Calculated properties

## SrLaAgSeTe<sub>2</sub> (space group Cmcm), arsenic atom occupying a selenium lattice site (As<sub>Se</sub>), 1/6 substitution
r2SCAN+rVV10 results
remark: doubtful
net μ<sub>spin</sub> per cell: 0.495 μB
max. atomic spin moment m<sub>s</sub>: 0.124 μB

## Ba<sub>2</sub>Lu<sub>2</sub>O<sub>5</sub> (space group Ima2), nitrogen atom occupying an oxygen lattice site (N<sub>O</sub>) (site 1 of 3), 1/20 substitution
DFT (r2SCAN) results
net μ<sub>spin</sub> per cell: 1 μB
max. atomic spin moment m<sub>s</sub>: 0.702 μB